A Cu-on-C substitution in 3C-SiC in F4̄3m (uncharged, 3 unpaired e⁻) was studied in HSE06 (partly with r²SCAN force constants) + T-matrix and Boltzmann transport (remark: the same calculation in r2SCAN missed its lab check; leaves out scattering by the defect's spin or reorientation; may not be converged in the phonon mesh; rough, as it's largely extrapolated to long waves; from a small supercell, whose images affect the defect strongly), where its phonon thermal conductivity at 300 K and a defect density of 1 × 10²¹ cm⁻³ equals 77.6 W/mK. Co on Zn's site in wurtzite ZnO in P63mc (charge +1, 4 unpaired electrons, no free-carrier scattering, 1e20 defects/cm³, averaged over directions) was studied in HSE06 (partly with r²SCAN force constants) + T-matrix and Boltzmann transport (remark: the same calculation in r2SCAN missed its lab check on dopants that give free carriers; the defect's scattering is probably a little low; leaves out scattering by the defect's spin or reorientation; the change in the bonds probably reaches beyond the atoms calculated), where its κ_lat at 300 K with the defect modeled as a pure force-constant perturbation equals 49.0 W/mK. Bi on C's site in C in Fd-3m (neutral, 1 unpaired electron, 1e20 defects/cm³) was studied in PBEsol (partly with r²SCAN force constants) + T-matrix and Boltzmann transport (remark: the same calculation in r2SCAN missed its lab check; leaves out scattering by the defect's spin or reorientation; from a small supercell, whose images affect the defect strongly), where its LTC at 300 K with the defect modelled solely by its mass difference ΔM equals 488 W/mK and its κ_lat at 300 K with the defect modeled as a pure force-constant perturbation equals 602 W/mK. A Re-on-In substitution in rhombohedral ZnInGaO₄ (zinc indium gallium oxide) in R3m (modeled as ordered, 1 x 10^20 defects per cm^3 of charge +1 and 3 unpaired spins, ignoring phonon scattering by free carriers, mean over all directions) was studied in r²SCAN + T-matrix and Boltzmann transport (remark: this method missed its lab check on dopants that give free carriers; the defect's scattering is probably a little low; leaves out scattering by the defect's spin or reorientation; the real, disordered material conducts heat much less well), where its κ_lat at 300 K with the defect modeled as a pure force-constant perturbation equals 22.6 W/mK. Au at an interstitial site in w-AlN (q = +1, w/o free-carrier scattering, directional avg.) was studied in HSE06 (partly with r²SCAN force constants) + T-matrix and Boltzmann transport (remark: the same calculation in r2SCAN missed its lab check on dopants that give free carriers; the defect's scattering is probably a little low; rough, as it's largely extrapolated to long waves; rough, as an atom is too loosely held to be harmonic), where its phonon thermal conductivity at 300 K and a defect density of 1 × 10²¹ cm⁻³ equals 17.9 W/mK. Within HSE06 (partly with r²SCAN force constants) + T-matrix and Boltzmann transport, a S-on-O substitution in corundum-type Ga₂O₃ (charge state 0, defect concentration 1×10²⁰ cm⁻³, orientational average) (remark: the same calculation in r2SCAN missed its lab check) is found to have a lattice thermal conductivity (T = 300 K, boundary mean free path Λ_b = 20 nm) of 5.21 W/mK, a lattice thermal conductivity (T = 300 K, boundary mean free path Λ_b = 100 nm) of 7.71 W/mK and a lattice thermal conductivity (T = 300 K, boundary mean free path Λ_b = 1000 nm) of 11.1 W/mK. Within HSE06 (partly with r²SCAN force constants) + T-matrix and Boltzmann transport, Mo on B's site in zinc-blende BP in F-43m (neutral, 1 unpaired electron) (remark: the same calculation in r2SCAN missed its lab check; leaves out scattering by the defect's spin or reorientation; rough, as it's largely extrapolated to long waves; rough, as its electronic state depends on the k-points; the force constants are rough) is found to have a phonon thermal conductivity at 300 K and a defect density of 1 × 10²¹ cm⁻³ of 41.8 W/mK. B at an interstitial site in wurtzite GaN in P6₃mc (charge state +1, free-carrier scattering neglected, defect concentration 1 × 10²⁰ cm⁻³, directionally averaged) was studied in r²SCAN + T-matrix and Boltzmann transport (remark: this method missed its lab check on dopants that give free carriers; the defect's scattering is probably a little low), where its lattice thermal conductivity (T = 300 K, boundary mean free path Λ_b = 20 nm) equals 16.0 W/mK, its lattice thermal conductivity (T = 300 K, boundary mean free path Λ_b = 100 nm) equals 34.9 W/mK and its lattice thermal conductivity (T = 300 K, boundary mean free path Λ_b = 1000 nm) equals 67.6 W/mK. Within PBEsol (partly with r²SCAN force constants) + T-matrix and Boltzmann transport, Mg at an interstitial site in monoclinic HfO₂ in P2₁/c (q = +2, without scattering by free carriers, defect density 1e20 cm^-3, a < b < c setting) (remark: the same calculation in r2SCAN missed its lab check on dopants that give free carriers; the defect's scattering is probably a little low; the host's anharmonic force constants fit less well than usual) is found to have a lattice thermal conductivity along the a axis at 300 K of 10.7 W/mK, a lattice thermal conductivity along the b axis at 300 K of 12.0 W/mK and a lattice thermal conductivity perpendicular to the ab plane at 300 K of 9.29 W/mK. Within HSE06 (partly with r²SCAN force constants) + T-matrix and Boltzmann transport, a H-on-O substitution in alpha-Al₂O₃ in R3̄c (q = -2, S = 1/2, H displaced into an interstitial-vacancy-like configuration, defect density 1e20 cm⁻³, without electron-phonon scattering, isotropic average) (remark: the same calculation in r2SCAN missed its lab check on dopants that give free carriers; leaves out scattering by the defect's spin or reorientation) is found to have a LTC at 300 K with the defect modelled solely by its mass difference ΔM of 37.0 W/mK. An As-on-Si substitution in β-Si₃N₄ (1E20 defects/cm3 of charge -3, As shifted off its lattice site (interstitial-like, adjacent vacancy), phonon scattering by carriers not included) was studied in r²SCAN + T-matrix and Boltzmann transport (remark: this method missed its lab check on dopants that give free carriers; the defect's scattering is probably a little low; this method makes the pure crystal's conductivity far too high), where its κ_lat perpendicular to c at 300 K equals 52.4 W/mK and its lattice thermal conductivity along the c axis at 300 K equals 83.0 W/mK. Te on Si's site in diamond cubic Si in Fd-3m (neutral, 1e20 defects/cm³) was studied in PBEsol (partly with r²SCAN force constants) + T-matrix and Boltzmann transport (remark: the same calculation in r2SCAN missed its lab check; rough, as its electronic state depends on the k-points; sensitive to a small gap between the defect's levels), where its LTC at 300 K with the defect modelled solely by its mass difference ΔM equals 62.5 W/mK and its κ_lat at 300 K with the defect modeled as a pure force-constant perturbation equals 67.9 W/mK. A Mg-on-Sn substitution in cassiterite (SnO₂) (defect charge -1, spin moment 1 μ_B, n_def = 1×10²⁰ cm⁻³, scattering by free carriers excluded, direction-averaged) was studied in r²SCAN + T-matrix and Boltzmann transport (remark: this method missed its lab check on dopants that give free carriers; leaves out scattering by the defect's spin or reorientation; the change in the bonds probably reaches beyond the atoms calculated; sensitive to a small gap between the defect's levels), where its LTC at 300 K with the defect modelled solely by its mass difference ΔM equals 40.5 W/mK. Within HSE06 (partly with r²SCAN force constants) + T-matrix and Boltzmann transport, interstitial C in zinc-blende GaAs in F-43m (neutral, 2 unpaired electrons, 1e20 defects/cm³) (remark: the same calculation in r2SCAN missed its lab check; leaves out scattering by the defect's spin or reorientation; from a small supercell, whose images affect the defect strongly; rough, as an atom is too loosely held to be harmonic) is found to have a lattice thermal conductivity at 300 K with defect scattering from force-constant changes only (defect mass neglected) of 27.5 W/mK. An Au-on-Si substitution in zinc-blende Ge₀.₅Si₀.₅ (ordered host, defect in charge state +1, excluding free-carrier scattering) was studied in HSE06 (partly with r²SCAN force constants) + T-matrix and Boltzmann transport (remark: the same calculation in r2SCAN missed its lab check on dopants that give free carriers; rough, as its electronic state depends on the k-points; the real, disordered material conducts heat much less well; rough, as an atom is too loosely held to be harmonic; the force constants are rough), where its 300 K lattice thermal conductivity at a defect density of 1E17 cm-3 equals 125 W/mK, its phononic thermal conductivity at 300 K with 1 × 10¹⁸ defects per cubic centimeter equals 101 W/mK, its lattice heat conductivity for 1 × 10¹⁹ defects per cubic centimeter at 300 K equals 58.3 W/mK and its κ_ph (T = 300 K, N_def = 1 × 10²⁰ cm⁻³) equals 17.0 W/mK.